Formula & Symmetry & System & Functional & Remark & Result \\
\hline
HfPdGa$_2$ & P4/mmm, No. 123 & - & DFT-HSE06 & - & electronic DOS in a window of about ±0.2 eV centered on the Fermi energy 0.345 states/eV per atom; mean carrier speed at the Fermi energy 7.951 10⁵ m/s; polycrystalline shear modulus in the Voigt-Reuss-Hill approximation 56.74 GPa; Young's modulus (Voigt–Reuss–Hill average) 148.9 GPa; elastic stiffness constant C$_{11}$ 188.5 GPa; elastic stiffness constant C$_{12}$ 114.8 GPa \\
Ru2IrNi2Al5 & P4mm & +3% uniaxial strain along [100] & DFT-r2SCAN & - & electronic DOS in a window of about ±0.2 eV centered on the Fermi energy 0.397 states/eV per atom; E(ε) − E(0) 7.749 meV atom⁻¹; uniaxial normal stress (compression negative) 6.450 GPa \\
Ca$_2$InGaN$_2$ & P4mm, No. 99 & at 6 GPa & AM05 & - & electronic DOS in a window of about ±0.2 eV centered on the Fermi energy 0.136 states/eV per atom \\
Ti$_2$CN & Pmmn, No. 59 & - & DFT-r2SCAN & - & electronic DOS in a window of about ±0.2 eV centered on the Fermi energy 0.277 states/eV per atom \\
CuNi2InSb & P3m1 & - & DFT (LDA) & - & electronic DOS in a window of about ±0.2 eV centered on the Fermi energy 0.346 states/eV per atom \\
2H-VSe$_2$ & - & - & LDA (VWN) & - & electronic DOS in a window of about ±0.2 eV centered on the Fermi energy 0.674 states/eV per atom; spin polarization around the Fermi energy -21.82 %; largest atomic spin magnetic moment 0.624 μB \\
Co3Al2Ge & Cmmm & on the lattice of Co3Ga2Ge & DFT-HSE06 & - & electronic DOS in a window of about ±0.2 eV centered on the Fermi energy 0.263 states/eV per atom; spin polarization around the Fermi energy 2.42 %; largest atomic spin magnetic moment 0.996 μB \\
Nb$_3$V$_2$Cr & Cmmm, No. 65 & - & DFT-HSE06 & - & electronic DOS in a window of about ±0.2 eV centered on the Fermi energy 0.856 states/eV per atom \\
Au$_2$HgTe$_2$ & Pmmn, No. 59 & - & DFT-r2SCAN & doubtful & electronic DOS in a window of about ±0.2 eV centered on the Fermi energy 0.403 states/eV per atom \\
VW & Amm2, No. 38 & on the lattice of TiW & DFT-PBEsol & doubtful & electronic DOS in a window of about ±0.2 eV centered on the Fermi energy 1.058 states/eV per atom \\
W$_3$NbC$_4$ & Amm2, No. 38 & - & HSE12s+SOC & - & electronic DOS in a window of about ±0.2 eV centered on the Fermi energy 0.339 states/eV per atom \\
NbAl4 & R-3m & - & DFT-HSE06 & - & electronic DOS in a window of about ±0.2 eV centered on the Fermi energy 0.394 states/eV per atom \\